Computed values

[MACE-MPA-0 (machine-learned potential)] InGa2AlS6 in R3: mean atomic volume = 19.4 A^3/atom
[PBE+U] copper cadmium iron fluoride (CuCdFeF6) in P-31c: a = 5.421 Å, lattice constant c = 9.669 Å
[GGA-PBE] B2 CoAl in Pm-3m, under biaxial strain of -1% in the (001) plane: density of states within about 0.2 eV of the Fermi energy = 0.436 states/eV per atom, mean Fermi velocity ⟨vF⟩ = 3.167 10⁵ m/s, strain energy per atom = 2.356 meV atom⁻¹, mean in-plane stress (negative in compression) = -3.002 GPa
[GGA-PBEsol] vanadium manganese phosphide (VMnP) in P4/nmm, under biaxial strain of +2% in the (110) plane: net magnetization = 0.35 μB per atom